First-principles data

| compound | space group | system | theory | remark | result | observed |
|---|---|---|---|---|---|---|
| GeSiO4 | I-4 | biaxially strained by +2.4% in the (110) plane | DFT-PBE | doubtful | harmonic mean of the directional hole effective masses 4.325 m_e | - |
| TiO2 | P4_2/nmc | with the lattice vectors of HfO2 | mBJ | - | harmonic mean of the directional hole effective masses 1.516 m_e | unstrained TiO2 (anatase, I41/amd): hole mass = 0.8 m_e (298 K) |
| W2SSeTe2 | P3m1 | - | DFT (LDA) | - | harmonic mean of the directional hole effective masses 0.967 m_e | - |
| YLuO3 | P2_1/m | - | DFT (LDA) | - | harmonic mean of the directional hole effective masses 0.900 m_e | - |
| Mg3Zn5O8 | Cm | - | DFT-PBEsol | - | harmonic mean of the directional hole effective masses 0.703 m_e | - |
| GaAl2As3 | Cc | - | DFT-PBEsol | - | harmonic mean of the directional hole effective masses 0.184 m_e; modulus of rigidity (Hill average) 40.53 GPa; isotropic Young's modulus in the Voigt–Reuss–Hill (VRH) scheme 102.3 GPa | - |
| SrPbTi2O6 | P4/mmm | +2.25% biaxial strain in the (001) plane, other dimensions held | DFT-PBEsol | doubtful | harmonic mean of the directional hole effective masses 1.642 m_e | - |
| SnGe4SeTe4 | Cm | -1% biaxial strain in the (100) plane | rVV10 | - | harmonic mean of the directional hole effective masses 0.223 m_e; energy difference ΔE with respect to the unstrained lattice 0.909 meV/atom; average in-plane normal stress (+ tensile, − compressive) -0.522 GPa | - |
| MgZnW2O8 | P2 | biaxially strained by +1% in the (001) plane | DFT-r2SCAN | - | harmonic mean of the directional hole effective masses 2.423 m_e | - |
| CdSnSiGeO7 | P1 | -2.4% uniaxial deformation along [010] | DFT-PBEsol | doubtful | harmonic mean of the directional hole effective masses 2.097 m_e | - |
| GeSi2 | C2/c | -3.6% biaxial strain in the (001) plane, other dimensions held | DFT-PBE | doubtful: the gap is so narrow that the bands may be inverted | harmonic mean of the directional hole effective masses 0.226 m_e | - |
| MgAl2ZrO6 | Imm2 | - | DFT (LDA) | - | harmonic mean of the directional hole effective masses 1.281 m_e | - |
| Pb2TiSnO6 | P4/mmm | - | TPSS | - | harmonic mean of the directional hole effective masses 0.519 m_e | - |
| SnSi5Ge6 | Pm | +0.8% uniaxial deformation along [100] | GLLB-SC | - | harmonic mean of the directional hole effective masses 0.141 m_e | - |
| Bi2Te2Se | - | 2D form, in-plane strain: +3%, biaxial | WC | - | harmonic mean of the directional hole effective masses 0.537 m_e | - |
| LiBiHfZrO6 | I-4 | - | RPBE | - | harmonic mean of the directional hole effective masses 1.547 m_e | - |
| Ga3SeS2 | C2/m | - | DFT (LDA) | - | harmonic mean of the directional hole effective masses 0.280 m_e | - |
| Sc2GaAlO6 | Cm | - | SCAN | doubtful | harmonic mean of the directional hole effective masses 1.786 m_e | - |
| MgSiN2 | R3m | biaxially strained by -3% in the (0001) plane | AM05 | doubtful | harmonic mean of the directional hole effective masses 0.841 m_e | - |
| Li2HfWS6 | R3 | - | DFT-PBE | - | harmonic mean of the directional hole effective masses 0.967 m_e | - |
| NaZnCO3F | P-6m2 | at 4 GPa | DFT-r2SCAN | doubtful | harmonic mean of the directional hole effective masses 2.482 m_e | - |
| Ga2Al5As7 | C2 | biaxially strained by +1.5% in the (100) plane | DFT-PBEsol | - | harmonic mean of the directional hole effective masses 0.176 m_e; energy difference ΔE with respect to the unstrained lattice 3.536 meV/atom; average in-plane normal stress (+ tensile, − compressive) 1.679 GPa | - |
| WSSe | Cm | uniaxial ε_[010] = +3%, ε_⊥ = 0 | GFN1-xTB (tight binding) | - | harmonic mean of the directional hole effective masses 0.610 m_e; energy difference ΔE with respect to the unstrained lattice 8.958 meV/atom; applied uniaxial stress (σ > 0 for tension) 5.146 GPa | - |
| Mo2SSe3 | P-6m2 | - | DFT (LDA) | - | harmonic mean of the directional hole effective masses 1.031 m_e | - |